Computed values

compound, symmetry, system, functional, remark, result
ZnPd₃Y₂Si₄, P4̄m2, +2% biaxial strain in the (001) plane, HSE06, -, calculated VBM–CBM gap 0.00 eV
LaH₂Br, R3̄m, -, TASK, -, calculated minimum direct energy gap 3.869 eV
Ni₄FePt₃, Pmm2, -, PBEsol, without LO-TO splitting, maximum zone-center phonon frequency (no LO-TO splitting) 256 cm-1
ZnIr₃W₂, P4/mmm, -, optB88-vdW, -, calculated VBM–CBM gap 0.00 eV
ZnPtVLi, F4̄3m, -, PBEsol, -, longitudinal sound speed in the polycrystalline material 5.016 km/s; v_t (polycrystal) 2.665 km/s; θ_D from elastic constants 375.9 K
C₈H₁₂Cl₄N₄O₂V₂, P1̄, at 0.5 GPa, optB88-vdW+U, -, magnetization M 0.06 Bohr magnetons per atom
tetradymite-type Sb₂SeTe₂, -, "-3% biaxial strain in the (11-20) plane, other dimensions held", r²SCAN+D3(BJ), -, "E_strained − E_unstrained 15.73 meV/atom; average in-plane normal stress (+ tensile, − compressive) -2.975 GPa"
Au2CuIn, I-4m2, -, r²SCAN-L, doubtful: it includes the strain energy of another functional's geometry, enthalpy of formation -0.07 eV/atom
RuVTi₂N₄, P6̄m2, -, HSE03, -, cell volume per atom 9.3 Å3/atom
NaHTe, P2₁/m, -, r2SCAN, without LO-TO splitting, maximum zone-center phonon frequency (no LO-TO splitting) 2053 cm-1
Al₄FeMnMo₆C₄, Cm, +2.4% uniaxial strain along [010], PBEsol, -, cell volume per atom 12.6 Å3/atom
TaNa₂CsSe₃O, Cm, at 2 GPa, LAK, -, harmonic mean of the directional hole effective masses 1.172 mₑ